Calculations on an O atom (bonded to 3 In and 1 Ga; 2.59 Å from the defect) at an O vacancy (charge +2; the missing O was bonded to 1 In, 2 Ga and 1 Zn; nearest metals In at 2.3 Å, Ga at 2.3 Å, Ga at 2.4 Å, Zn at 2.9 Å and Ga at 3.0 Å) in amorphous In-Ga-Zn oxide (In:Ga:Zn = 3:2:1) with LAK on r2SCAN geometries (remark: such values missed their lab check; a learned potential made the glass) yield a ¹⁷O C_Q of -2.09 MHz.
With LAK on r2SCAN geometries, we obtain for an O atom (bonded to 1 In and 2 Ga; to 1 In, 1 Ga and 1 Zn without the defect; 1.41 Å from the defect) at interstitial H (charge -1; as a hydroxyl; nearest metals Ga at 2.3 Å, Ga at 2.5 Å, Ga at 2.5 Å, Ga at 2.9 Å and In at 3.3 Å) in amorphous In-Ga-Zn oxide (In:Ga:Zn = 1:4:1) (remark: such values missed their lab check; a learned potential made the glass; metals trap two of the electrons, and in HSE06 such forms are almost never as stable as charge +1; includes a lasting rearrangement of the glass) a ¹⁷O C_Q of -2.92 MHz.
With r2SCAN, we obtain for an O atom (bonded to 2 In and 1 Ga; 2.94 Å from the defect) at interstitial H (charge -1; as a hydroxyl; nearest metals Ga at 2.4 Å, In at 2.7 Å, Ga at 2.8 Å, Ga at 3.1 Å and Ga at 3.2 Å) in amorphous In-Ga oxide (In:Ga = 1:2) (remark: such values missed their lab check; a learned potential made the glass; metals trap two of the electrons, and in HSE06 such forms are almost never as stable as charge +1; includes a lasting rearrangement of the glass) a ¹⁷O C_Q of 5.38 MHz and a quadrupolar asymmetry parameter η_Q of 0.43.
Calculations on an O atom (bonded to 2 Ga and 1 Zn at 1.83 to 2.00 Å) in amorphous Ga-Zn oxide (Ga:Zn = 2:1) (defect-free, quenched sample 5) with LAK on r2SCAN geometries (remark: such values missed their lab check; a learned potential made the glass) yield a ¹⁷O C_Q of 4.84 MHz.